| Formula | Space group | System | Theory | Remark | κL (300 K, defect IFC perturbation only) [W m⁻¹ K⁻¹] |
|---|---|---|---|---|---|
| 4H-SiC | P63mc | As on Si's site, 4H polytype, quasi-cubic (k) Si site, charge +1, no free-carrier scattering, 1e20 defects/cm³, averaged over directions | r2SCAN + T-matrix and Boltzmann transport | this method missed its lab check on dopants that give free carriers; the defect's scattering is probably a little low | 417 |